Simulation summary

formula  space group  system  functional  result
strontium indium arsenide SrIn2As2  No. 194  -  r2SCAN+rVV10  modulus of elasticity in shear 33 GPa; Young modulus 82 GPa
Ca3Ni4Si4  I-43m  -  r²SCAN  bulk modulus B0 104 GPa
AlB2-type thorium disilicide  -  (21-30) face  r²SCAN  electron work function 3.89 eV
Sr2MgTeO6  No. 12  -  r2SCANh  computed direct gap Eg^dir 4.59 eV; bandgap calculated with spin–orbit coupling (SOC) 4.60 eV; calculated density 5.70 g/cm3; formation energy with respect to competing phases -67 meV/atom